First-principles data

DFT-r2SCAN predicts that Pt4IrU (F-43m, No. 216) has a modulus of the U atomic spin moment with SO coupling of 1.26 Bohr magnetons, a modulus of the Ir atomic spin moment with SO coupling of 0.72 Bohr magnetons and a net spin magnetic moment including spin–orbit interaction of 0.22 μB per formula unit.
r2SCAN shifted to the HSE06 gap predicts that Rb4LiCu3F12 (I4/mmm) has a refractive index in the long-wavelength limit of 2.15, an electronic dielectric constant of 4.63, a long-wavelength birefringence of 0.637, a birefringence at a wavelength of 589 nm of 0.387, a direct optical absorption onset E_onset at 1 μm⁻¹ of 1.65 eV and a calculated absorption onset relative to the band gap of 0.00 eV.
r2SCAN+rVV10 predicts that Sr3GeO (Pnma) has a hull distance of 0.0 meV atom⁻¹, a cohesive energy of 4.19 eV per atom and a crystal density of 4.59 g/cm3.
DFT-HSE06 predicts that Li3PoO3(OH) (P21/m) has a calculated minimum direct energy gap of 5.13 eV, a calculated SOC-corrected band gap of 4.44 eV and a calculated smallest same-k valence-to-conduction gap with SOC of 4.65 eV.
r2SCAN+U gives MnAgF5 (P-1, No. 2) a local magnetic moment on Ag of -0.35 Bohr magnetons.
DFT-r2SCAN gives La2IrAuC (P4/mmm) a real part of the dielectric constant at a wavelength of 633 nm of -4.1 and an Im(ε) at 633 nm of 13.
DFT-r2SCAN gives La3NiAlS7 (P63) a net magnetization of 0.00 μB per atom.
DFT-HSE06 predicts that C13H17NO4S (P2_1, No. 4) has a calculated minimum direct energy gap of 5.29 eV and a calculated SOC-corrected band gap of 5.28 eV.